Calculated properties

a mean-field microkinetic model on RPBE//rev-vdW-DF2 (worse than guessing on published processes) gives thermal ALD of CuAl on Al/Cu-terminated η2-CuAl(001) (axes b < c < a) from Cu(P(CH3)3)Cp, then Al(CH3)2Cl, then H2 (doses: 10 Pa for 2 s then 100 Pa for 10 s then 100 Pa for 10 s, with 5 s purges) (remark: this model missed its lab check; the precursor already loosens a ligand as it lands; the model has no sink for the precursor's carbon, so any that stays limits growth; saturation is unsure, as dense layers rebuild the surface; no growth of CuAl; that may be false, as this functional puts deposition too far uphill) a net Al growth per cycle at 100 °C of 0.00 atoms/nm² and a net Cu growth per cycle at 100 °C of 0.017 atoms/nm².

a mean-field microkinetic model on rev-vdW-DF2 (worse than guessing on published processes) predicts that thermal ALD of Ni2Al3 on Al-terminated Ni2Al3(10-11) from Ni(Me-amd)2, then Al(CH3)2Cl, then H2 (doses: 10 Pa for 2 s then 100 Pa for 10 s then 100 Pa for 10 s, with 5 s purges, Me-amd: N,N'-dimethylacetamidinate) (remark: this model missed its lab check; growth from the precursor alone may be false; the precursor already loosens a ligand as it lands; the model has no sink for the precursor's carbon, so any that stays limits growth; saturation is unsure, as dense layers rebuild the surface; by-products leave only because the model's crowding weakens their binding; self-limited growth, off the film's composition, with solid C favoured; growth that counts as self-limited may still rise with the dose) has a net Al growth per cycle at 200 °C of 0.21 atoms/nm² and a net Ni growth per cycle at 200 °C of 0.21 atoms/nm².

a mean-field microkinetic model on optB88-vdW//rev-vdW-DF2 (worse than guessing on published processes) gives Al-terminated D023-ZrAl3(110) under thermal ALD of ZrAl3 with ZrBr4 and Al(CH3)3 pulses in that sequence (doses: 10 Pa for 2 s then 100 Pa for 10 s, with 5 s purges) (remark: this model missed its lab check; saturation is unsure, as dense layers rebuild the surface; no growth of ZrAl3, with solid ZrC favoured; that may be false, as this functional puts deposition too far uphill) a net Al growth per cycle at 200 °C of 0.00 atoms/nm² and a net Zr growth per cycle at 200 °C of 0.00 atoms/nm².

a mean-field microkinetic model on r2SCAN+rVV10//rev-vdW-DF2 (worse than guessing on published processes) gives thermal ALD of NiAl on Al/Ni-terminated NiAl(110) from Ni(CO)4, then Al(C2H5)3 (doses: 10 Pa for 2 s then 100 Pa for 10 s, with 5 s purges) (remark: this model missed its lab check; growth from the precursor alone may be false; the model has no sink for the precursor's carbon, so any that stays limits growth; unlimited, CVD-like growth from an endless supply of gas, off the film's composition, with solid C favoured) a net Al growth per cycle at 400 °C of 6.1 atoms/nm² and a net Ni growth per cycle at 400 °C of 23 atoms/nm².